Cd3TeS2(100) slab (space group #43), outermost layer Cd, subsurface CdTeS2, from the bulk band edges / HSE06 hybrid DFT / ionisation energy: 6.2 eV
NbSr2Li3N4(010) slab (space group #58), outermost layer half a layer of N, subsurface half a layer of Sr, half a layer of N and Li2Nb, from the bulk band edges / HSE06 hybrid DFT / conduction band minimum below the vacuum level: 1.5 eV
TlCrTe2 (space group P-3m1), (10-11) surface, ending in half a plane of Tl over Te / r2SCAN+rVV10 / mean in-plane tensile surface stress: 0.9 N/m
GaN, Ge diffusing interstitially, q = +2 / RPA+ on HSE06's orbitals (remark: this method missed its lab check) / energy barrier for diffusion within the (0 0 1) plane: 0.81 eV
BeGeN2 (space group #33), antisite Be on the Ge sublattice (BeGe) / r2SCAN with HSE06 band edges (remark: further charges may be stable) / zero-phonon transition energy for electron capture by the q = -1 defect: 3.46 eV / relaxation energy for electron capture in charge state -1: 1.01 eV / average vibrational quantum for electron capture by a centre of charge -1: 70 meV / lower-bound Huang-Rhys factor for capture of an electron by the defect with charge -1: 14.5 / classical nonradiative multiphonon (NMP) barrier for electron capture in charge state -1: 1.49 eV / vertical emission energy for radiative electron capture by the -1 state: 2.45 eV
SrZnSnP2O8 (space group #2), In incorporated on the Sn sublattice (InSn), in the growth environment that most promotes this defect / r2SCAN with HSE06 band edges / formation energy at the VBM for charge state +1: -1.08 eV / formation energy at the VBM for charge state 0: 1.27 eV / formation energy at the VBM for charge state -1: 3.06 eV
ZnSr2TeO6(001) slab (space group #12), outermost layer half a layer of Zn, subsurface O / r2SCAN meta-GGA / surface energy σ: 1.1 J/m²
ordered Hg0.75Zn0.25S(100) slab (space group #215), outermost layer half a layer of Hg, subsurface 2 S / r2SCAN+rVV10 / surface energy σ: 0.3 J/m²
ordered ZnTe0.2Se0.8 (space group #119), F incorporated on the Te sublattice (FTe), in the growth environment that most promotes this defect / r2SCAN with HSE06 band edges / defect formation energy at mid-gap: 0.88 eV
Mo2C (space group Pbcn), neutral Mo vacancy, Mo-rich / r2SCAN meta-GGA / E_f: 2.5 eV
Rh3Cr(110) slab (space group #221), outermost layer half a layer of Rh, subsurface CrRh / r2SCAN meta-GGA / atom-projected moment m of the Cr atoms closest to the surface: 3.06 μ_B
B6P (space group #166), Ge incorporated on the P sublattice (GeP), in the growth environment that most promotes this defect / r2SCAN with HSE06 band edges / formation energy at the VBM for charge state +1: 1.61 eV / formation energy at the VBM for charge state 0: 0.99 eV / formation energy at the VBM for charge state -1: 1.86 eV
IrNbS4 (space group #31) / r2SCAN+rVV10 / calculated direct band gap: 0.44 eV / calculated band gap with SOC: 0.36 eV
scheelite WCaO4, W self-interstitial (W_i) / r2SCAN with HSE06 band edges (remark: further charges may be stable) / transition level (4+/3+) above Ev: 2.10 eV / transition level (4+/3+) below Ec: 3.59 eV / triple donor level (3+/2+) above Ev: 2.32 eV / triple donor level (3+/2+) below Ec: 3.37 eV / double donor level (2+/1+) above Ev: 3.44 eV / double donor level (2+/1+) below Ec: 2.24 eV
Bi4Au3Nd3(100) slab (space group #220), outermost layer NdAu, subsurface 2 Bi / r2SCAN+rVV10 / vacuum work function: 3.7 eV
Ge0.489Sn0.511Te (space group Fm-3m), random alloy / r2SCAN+rVV10 (remark: The cell didn't keep the structure that is given, since the atoms of one kind of site moved 0.14 Å together, so its values are those of a distorted form) / mean atomic volume: 30 Å^3/atom
Sr4SbAsO (space group I4mm), Ni on Sr's site, site 4b at 0 0.5 0.16 / r2SCAN+rVV10 with HSE06 band edges / zero-phonon transition energy for electron capture by the q = 0 defect: 1.24 eV / relaxation energy for electron capture in charge state 0: 0.38 eV / average vibrational quantum for electron capture by a centre of charge 0: 27 meV / lower-bound Huang-Rhys factor for capture of an electron by the defect with charge 0: 14.4 / classical nonradiative multiphonon (NMP) barrier for electron capture in charge state 0: 0.48 eV / vertical emission energy for radiative electron capture by the 0 state: 0.86 eV
SnHfO4 (space group #65), F incorporated on the O sublattice (FO), Wyckoff site 4h, x = 0.2, y = 0, z = 0.5 / HSE06 hybrid DFT (remark: further charges may be stable) / donor level (1+/0) above Ev: 4.10 eV / donor level (1+/0) below Ec: 0.02 eV
In2TeSe2 (space group I41md), interstitial H, in the growth that favours it most / r2SCAN+rVV10 with HSE06 band edges (remark: further charges may be stable) / formation energy at the VBM for charge state +1: 0.37 eV / formation energy at the VBM for charge state -1: 3.44 eV
NaHF2 (space group Pnnm), (001) surface, ending in NaHF2 over NaHF2 / r2SCAN meta-GGA / surface energy σ: 0.4 J/m²
BAs (space group F-43m), Ge migration by the interstitial mechanism, zinc-blende, charge 0 / r2SCAN meta-GGA / energy barrier for three-dimensional migration: 2.00 eV
ZnNi2O3(O2) (space group C2/m), (20-1) surface, ending in O over Ni / r2SCAN meta-GGA / vacuum work function: 5.9 eV
W2C (space group P-31m), dilute Ti solute on W's site / r2SCAN meta-GGA (remark: with a chemical potential of 0.0 eV for the replaced atom) / ΔH_sol (elemental solute reference): -2.00 eV
ZnMg2S3 (space group #9), Mg self-interstitial (Mg_i), in the growth environment that most promotes this defect / r2SCAN with HSE06 band edges (remark: further charges may be stable) / defect formation energy at mid-gap: 1.70 eV
In5Ba6N(10-14) slab (space group #167), outermost layer Ba, subsurface Ba and 2 In / r2SCAN meta-GGA / surface energy σ: 0.5 J/m²
NiC2O4(011) slab (space group #14), outermost layer O, subsurface O and C, from the bulk band edges / r2SCAN+U / conduction band minimum below the vacuum level: 4.4 eV
VPt3 (space group Pm-3m), (111) surface, ending in VPt3 over VPt3 / r2SCAN meta-GGA / atom-projected moment m of the V atoms closest to the surface: 1.86 μ_B
C11b Ni2Ta(001) slab, outermost layer Ni, subsurface Ta / r2SCAN meta-GGA / vacuum work function: 5.1 eV
SnCdCu2Te2S2 (space group #42), missing S atom (VS), in the growth environment that most promotes this defect / r2SCAN+rVV10 with HSE06 band edges (remark: further charges may be stable) / defect formation energy at mid-gap: 1.15 eV
LaYNiPd (space group Amm2), (011) surface, ending in half a plane of Y over La / r2SCAN meta-GGA / vacuum work function: 2.7 eV
NiLaO2(001) slab (space group #123), outermost layer half a layer of NiO2, subsurface La / r2SCAN meta-GGA / mean in-plane tensile surface stress: -0.2 N/m
V2CP MAX phase / r2SCAN meta-GGA / V–C nearest-neighbor distance: 2.07 Å / V–P nearest-neighbor distance: 2.41 Å